Calculated properties

| Compound | Symmetry | Case | Functional | Remark | me* [m_0] |
|---|---|---|---|---|---|
| SrSnTi2O6 | R3, rhombohedral | on the lattice of SrSnHf2O6 | DFT (r2SCAN) | doubtful | 4.00 |